DFT results

Fe substituting for Mo (site 1 of 3) in Mo3VS3Se5 (P3m1) (1 in 9) was studied in r²SCAN+rVV10, where its substitution energy equals 3.09 eV.

Within LDA, Ni_Pt in Ta4Pt (#87) (on 1 of 5 sublattice sites) (remark: doubtful: it includes the strain energy of another functional's geometry) is found to have a substitution energy of 1.49 eV.

P_As in Ca2Rh2As (#2) (on 1 of 6 sublattice sites) was studied in PET-OMat-S (machine-learned potential), where its substitution energy equals -0.43 eV.

Pb_Ir (site 2 of 2) in TaIr (#51) (on 1 of 12 sublattice sites) was studied in r²SCAN+SOC (remark: doubtful: it includes the strain energy of another functional's geometry), where its substitution energy equals 3.11 eV.

P substituting for Se (site 1 of 4) in HfSn3Se8 (P-1) (1 in 16) was studied in SevenNet-l3i5+D3(BJ) (machine-learned potential), where its substitution energy equals 1.59 eV.

Within rev-vdW-DF2, Bi_Pt in sudovikovite (platinum(IV) selenide) (on 1 of 9 sublattice sites) (remark: doubtful: it relaxed to a cell whose proportions differ from the given one's by over 8%) is found to have a substitution energy of 1.28 eV.

Within SevenNet-l3i5 (machine-learned potential), Ag_Al (site 1 of 3) in ZrGa2-type TiAl2 (on 1 of 24 sublattice sites) is found to have a substitution energy of 0.65 eV.

Within LDA, I substituting for Se (site 1 of 2) in Pb7S2Se3Te2 (P-1) (1 in 6) is found to have a substitution energy of 0.12 eV.

Fe_Cu (next to 8 Cu and 4 Rh) in RhNiCu6 (#123) (on 1 of 24 sublattice sites) was studied in PBEsol, where its substitution energy equals -0.22 eV.

Sn substituting for Bi in RbGaBiH (P3m1) (1 in 9) was studied in PBEsol (remark: doubtful), where its substitution energy equals 0.68 eV.

Within optB88-vdW, Cd_Ga in Cu2InGaSe4 (#121) (on 1 of 4 sublattice sites) (remark: doubtful: it includes the strain energy of another functional's geometry) is found to have a substitution energy of 0.46 eV.

B_Si in silicon ditelluride (SiTe2) (#15) (on 1 of 12 sublattice sites) was studied in r²SCAN+D3(BJ)-ATM+SOC, where its substitution energy equals 1.61 eV.